In4 N5 Y1 (R-3m) by DFT-r2SCAN → volume 13 Å³/atom
Co1 Mn1 O5 Y1 (Pbam) by r2SCAN+U → volume 11 Å³/atom
BiCuTiO4 (Pca21) by r2SCAN+rVV10 → volume 15 Å³/atom
P5 Pd3 Ru1 (Pc) by r2SCAN+rVV10 → volume 16 Å³/atom